Computed values

## amorphous InGaZnO4 (cooled at 3 K/ps), O atom (bonded to 2 In and 1 Zn at 1.91 to 2.09 Å), defect-free, quenched sample 7
HSE06 on r²SCAN geometries results
remark: such values missed their lab check; a learned potential made the glass
quadrupole coupling C_Q of ¹⁷O: 5.63 MHz